Calculated properties

compound	theory	vertical distance across the interface [angstrom]
Ni(001) on Mg-ended KMgF3(001) (cubic perovskite structure)	r²SCAN+rVV10	2.31
AgMg(110) deposited on HfO2(001) (tetragonal zirconia structure)	r²SCAN+rVV10	1.99
Pt(111) on ZrO2(111) (baddeleyite structure)	r²SCAN+rVV10	1.86
Ag(001) on BaSO4(100) (baryte structure)	r²SCAN+rVV10	1.96
CuZn(110) deposited on ZnO(10−10) (wurtzite structure)	r²SCAN+rVV10	2.12
Ni(111) deposited on SnO2(101) (rutile structure)	r²SCAN+rVV10	1.48
Bi(0001) deposited on Li2CO3(001) (zabuyelite structure)	r²SCAN+rVV10	3.13
Rh(001) deposited on AlF3(11−20) (rhombohedral trifluoride structure)	r²SCAN+rVV10	1.93
Ir(111) deposited on Ga2O3(0001) (corundum structure)	r²SCAN+rVV10	2.18
Ni(111) on SrO(001) (rock salt structure)	r²SCAN+rVV10	2.49
Ru(0001) on LaAlO3(10−10) (rhombohedral perovskite structure)	r²SCAN+rVV10	2.17
Os(0001) on TaN(110) (rock salt structure)	r²SCAN+rVV10	2.14
Pd(111) on Ti-ended PbTiO3(100) (tetragonal perovskite structure)	r²SCAN+rVV10	2.19
CoAl(110) deposited on Sr-terminated SrHfO3(101) (orthorhombic perovskite structure)	r²SCAN+rVV10	2.38
Sb(0001) deposited on CeO2(110) (fluorite structure)	r²SCAN+rVV10	3.10
Ni(111) deposited on LaAlO3(10−14) (rhombohedral perovskite structure)	r²SCAN+rVV10	1.58
CuPd(110) on Nb2O5(110) (B-type pentoxide structure)	r²SCAN+rVV10	2.00
Cd(0001) deposited on KBr(001) (rock salt structure)	r²SCAN+rVV10	3.58
Rh(111) deposited on KBr(001) (rock salt structure)	r²SCAN+rVV10	2.83
Cu(111) deposited on Al2O3(100) (β-gallia structure)	r²SCAN+rVV10	2.65
Sn(100) deposited on Sr2TiO4(001) (K2NiF4 structure)	r²SCAN+rVV10	2.91
TiAl(101) deposited on KBr(001) (rock salt structure)	r²SCAN+rVV10	3.02
Co(0001) deposited on TiO2(101) (rutile structure)	r²SCAN+rVV10	1.62
Al(001) deposited on AlF3(01−12) (rhombohedral trifluoride structure)	r²SCAN+rVV10	1.77